First-principles data

Q: What does MACE-MPA-0 (machine-learned potential) give for BaSrCu2O4 (space group Amm2)?
A: The lowest optical phonon at the zone centre (negative if imaginary) is 61.68 cm⁻¹.

Task: estimate the PBEsol result for cupric oxide (CuO) (space group P4₂/mmc).
Answer: lowest optical phonon at the zone centre (negative if imaginary) 175.6 cm⁻¹

Q: What does PET-OMat-S (machine-learned potential) give for KRbInLiCl₆ (space group F-43m)?
A: The lowest optical phonon at the zone centre (negative if imaginary) is -44.25 cm⁻¹.

Q: What does MACE-MPA-0 (machine-learned potential) give for InAlO₃ (space group R3c)?
A: The lowest optical phonon at the zone centre (negative if imaginary) is 139.5 cm⁻¹.

Q: What does AM05 give for WGeO4 (space group Cmmm)?
A: The lowest optical phonon at the zone centre (negative if imaginary) is 89.74 cm⁻¹.

Task: estimate the PET-MAD-S 1.6+D3(BJ) (machine-learned potential) result for In₃Al₄P₅As₂ (space group Cm).
Answer: lowest optical phonon at the zone centre (negative if imaginary) 52.40 cm⁻¹

Task: estimate the PBE result for GaAlN₂ (space group P3m1) (ε_[0001] = -2.25%, uniaxial).
Answer: lowest optical phonon at the zone centre (negative if imaginary) 184.2 cm⁻¹

Task: estimate the PBEsol result for SiGe (space group R-3m) (+1% uniaxial strain along [11-20]).
Answer: lowest optical phonon at the zone centre (negative if imaginary) 79.63 cm⁻¹

Task: estimate the PBE result for aluminum tantalate (AlTaO₄) (space group Cmmm) ([100]–[001] shear strain: +5.4%).
Answer: lowest optical phonon at the zone centre (negative if imaginary) 89.79 cm⁻¹

Q: What does SevenNet-l3i5 (machine-learned potential) give for NaScPd6O8 (space group Pm-3)?
A: The lowest optical phonon at the zone centre (negative if imaginary) is 88.36 cm⁻¹.

Task: estimate the PET-OMAD-S (machine-learned potential) result for a sheet of SnO2.
Answer: lowest optical phonon at the zone centre (negative if imaginary) 399.3 cm⁻¹

Task: estimate the PBEsol result for half-Heusler ScPtSb (space group F-43m).
Answer: lowest optical phonon at the zone centre (negative if imaginary) 157.9 cm⁻¹

Q: What does AM05 give for a two-dimensional structure of InBCO?
A: The lowest optical phonon at the zone centre (negative if imaginary) is 72.60 cm⁻¹.

Q: What does LDA give for hexagonal GeSb4Te7 (space group P-3m1)?
A: The lowest optical phonon at the zone centre (negative if imaginary) is 21.25 cm⁻¹.

Q: What does PBE give for KMgSb (space group P4/nmm) (-3% (001) biaxial strain)?
A: The lowest optical phonon at the zone centre (negative if imaginary) is 74.35 cm⁻¹.

Task: estimate the PBE result for α-quartz SiO2 (space group P3221) (-1.5% biaxial strain in the (0001) plane, other dimensions held).
Answer: lowest optical phonon at the zone centre (negative if imaginary) 123.7 cm⁻¹, mean electronic relative permittivity 2.458, long-wavelength refractive index (mean over directions) 1.568 and birefringence (extraordinary less ordinary index) 0.016
As measured, unstrained SiO2 (quartz (amethyst), P3121) has a size of the birefringence of 0.009 (single crystal). As measured, unstrained SiO2 (quartz, P3121) has a refractive index of 1.553 (at 589.3 nm, 293 K). As measured, unstrained SiO2 (α-quartz, P3121) has an electronic permittivity of 2.4.